DFT results

DFT-LDA gives Cs2PdPt2S4 in C2/m, monoclinic (remark: doubtful: it includes the strain energy of another functional's geometry) a ΔH_mix relative to Cs2Pt3S4 (Fmmm) and Cs2Pd3S4 (Fmmm) of -3.508 meV atom⁻¹.